Calculated properties

- K1 Na1 O3 Te1 in P3: MACE-MPA-0 (machine-learned potential) maximum zone-centre vibrational frequency of the computational cell 717.2 cm^-1
- perovskite KZnF$_3$: r2SCAN+D3(BJ) maximum zone-centre vibrational frequency of the computational cell 543.6 cm^-1
- Si3C5 in P-43m: GGA-PBE maximum zone-centre vibrational frequency of the computational cell 882.2 cm^-1, enthalpy of mixing ΔH$_{mix}$ with respect to pure Fd$\bar{3}$m carbon and Fd$\bar{3}$m silicon 150.0 meV/atom
- 3C-SiC: PET-MAD-S 1.6 (machine-learned potential) maximum zone-centre vibrational frequency of the computational cell 805.8 cm^-1
- Cd1 S4 Zn3 in P$\bar{4}$3m: MACE-MPA-0 (machine-learned potential) maximum zone-centre vibrational frequency of the computational cell 299.6 cm^-1
- Si7Ge in P-43m: GGA-PBEsol maximum zone-centre vibrational frequency of the computational cell 496.9 cm^-1, enthalpy of mixing ΔH$_{mix}$ with respect to pure Fd$\bar{3}$m silicon and Fd$\bar{3}$m germanium 4.818 meV/atom
- I4 La1 O4 Y3 in I4mm: PBE+D3(BJ) maximum zone-centre vibrational frequency of the computational cell 562.1 cm^-1, mixing energy relative to LaOI and YOI in the P4/nmm structure 10.76 meV/atom, Voigt–Reuss–Hill shear modulus 24.03 GPa, isotropic Young's modulus in the Voigt–Reuss–Hill (VRH) scheme 58.60 GPa, Hill-averaged Poisson ratio 0.219
- Au1 F4 Na1 in I4/mcm: GGA-PBEsol (remark: doubtful) maximum zone-centre vibrational frequency of the computational cell 575.5 cm^-1
- La1 O8 Sc1 Ta2 in Cm: MACE-MPA-0 (machine-learned potential) maximum zone-centre vibrational frequency of the computational cell 876.1 cm^-1
- Ga6Te2SeS3, sheet: r²SCAN maximum zone-centre vibrational frequency of the computational cell 324.4 cm^-1
- Be2 Br1 I3 in Cm: r2SCAN+D3(BJ) maximum zone-centre vibrational frequency of the computational cell 528.8 cm^-1, mixing energy relative to BeBr$_2$ and BeI$_2$ in the Ibam structure 6.031 meV/atom
- Mg1 O1: PBEsol+U maximum zone-centre vibrational frequency of the computational cell 536.6 cm^-1
- Co1 Ru3 Si8 in Pm$\bar{3}$m: MACE-MPA-0 (machine-learned potential) maximum zone-centre vibrational frequency of the computational cell 352.2 cm^-1
- Ag1 Br2 Cl3 Li3 Na1 in Imm2: GGA-PBEsol maximum zone-centre vibrational frequency of the computational cell 330.2 cm^-1
- As1 Ga1 In1 P1 in Cm: GFN1-xTB (tight binding) maximum zone-centre vibrational frequency of the computational cell 322.9 cm^-1
- HfZrSi2O8 in I-4m2: GGA-PBE maximum zone-centre vibrational frequency of the computational cell 985.5 cm^-1, mixing energy relative to ZrSiO$_4$ and HfSiO$_4$ in the I41/amd structure 0.150 meV/atom
- Hg4 S1 Te3 in P$\bar{4}$3m: PET-OMat-S (machine-learned potential) maximum zone-centre vibrational frequency of the computational cell 192.7 cm^-1, mixing energy relative to HgTe and HgS in the F$\bar{4}$3m structure 15.68 meV/atom
- rutile-type ZnF$_2$: GGA-PBEsol maximum zone-centre vibrational frequency of the computational cell 504.0 cm^-1
- A15 Nb3Ge in Pm-3n: r²SCAN maximum zone-centre vibrational frequency of the computational cell 195.8 cm^-1
- Ge1 N4 Si2 in P2$_1$/m: GGA-PBE maximum zone-centre vibrational frequency of the computational cell 992.6 cm^-1, mixing energy relative to Si$_3$N$_4$ and Ge$_3$N$_4$ in the P63/m structure 8.675 meV/atom
- C6 Ge1 Pb1 Si6 Sn2 in Pm: PET-OMAD-S (machine-learned potential) maximum zone-centre vibrational frequency of the computational cell 851.5 cm^-1
- B3 AgCl: GGA-PBE maximum zone-centre vibrational frequency of the computational cell 186.9 cm^-1
- Ag4 Br3 I1 in Pm$\bar{3}$m: GFN1-xTB (tight binding) maximum zone-centre vibrational frequency of the computational cell 130.6 cm^-1, mixing energy relative to AgBr and AgI in the Fm$\bar{3}$m structure -7.234 meV/atom
- C3 Si1 in P$\bar{4}$m2: PET-MAD-S 1.6 (machine-learned potential) maximum zone-centre vibrational frequency of the computational cell 1107 cm^-1